BH3 adsorbed on Ir(211) by detailed balance with unit sticking on RPBE//rev-vdW-DF2 (remark: the same calculation in rev-vdW-DF2 missed its lab check on binding energies; some starts fell apart, so it may be short-lived) -> lg(k_des/s⁻¹) at T = 200 °C -3.5, lg(k_des/s⁻¹) at T = 300 °C 0.0, lg(k_des/s⁻¹) at T = 400 °C 2.4
α-cristobalite SiO2(101) with 4.9 OCH3 per nm², recoil ejection of CH3 from the surface, kick along the outward normal to the group CH3 as a whole, which has 1 C-O bond to the surface and whose C lies 1.02 Å below the highest atom, 1.63 nm² cell at 0 K, one trajectory after a recoil of 6.186 eV by r2SCAN molecular dynamics -> peak restoring force F_max on CH3 4.14 eV/Å, outward normal displacement Δz of CH3 at the force maximum 0.600 Å, polar angle of the CH3 flight direction upon escape from the surface 63 deg, E_trans,∥(CH3) on clearing the surface 0.56 eV, internal (rotational + vibrational) kinetic energy of the ejected CH3 as it comes clear 0.07 eV, substrate kinetic energy as CH3 escapes from the surface 0.60 eV
one Zn atom on free-standing monolayer 1H-WS2 with two neighbouring S vacancies in the upper face by RPBE on r2SCAN+rVV10 geometries (remark: the same calculation in r2SCAN+rVV10 missed its lab check) -> binding energy at the most stable site, relative to the free atom (positive = bound) -0.40 eV, ΔETS for atom permeation, referenced to the gas-phase atom 4.40 eV, energy of the most strongly bound site measured from the adatom state on the pristine sheet 0.28 eV, transition-state energy of through-layer migration, adatom on the pristine layer as reference 4.27 eV
non-crystalline Si3N4 with 4.3 surface NH2 and 4.3 surface NH per square nanometer, reaction N-H* + WOCl4 → N-WOCl3* + HCl, simulation cell cross-section 1.16 nm² by r2SCAN+rVV10 (remark: not checked against measurements; its edge-sharing tetrahedra may be unusually reactive; one patch of a glass that a learned potential made; the slab has a lower form) -> reaction energy to the adsorbed products, relative to the separated reactants -0.68 eV, reaction energy from the separated reactants to the separated products -0.37 eV, ΔE, separated reactants → separated products, annealed surface -0.52 eV, gaseous product desorption energy 0.31 eV